Calculated properties

interstitial hydrogen in amorphous tin zinc oxide (Sn:Zn = 1:1), q = -1, O–H group with O–Zn = 2.02 Å, O–Sn = 2.12, 2.40 Å, H···O = 1.99 Å to the next O | r2SCAN meta-GGA (remark: a learned potential made the glass; this method's wavenumbers just missed their lab check) | harmonic O-H stretch wavenumber 3612 cm-1 | O-H bond length 0.972 Å | Bader charge of H 0.59 e
interstitial hydrogen in amorphous indium silicon oxide (In:Si = 5:1), charge -1, hydroxyl O bonded to In at 2.08 and 2.12 Å, next O at 1.89 Å from H | r2SCAN meta-GGA (remark: a learned potential made the glass; this method's wavenumbers just missed their lab check) | harmonic O-H stretch wavenumber 3535 cm-1 | O-H bond length 0.974 Å | Bader charge of H 0.60 e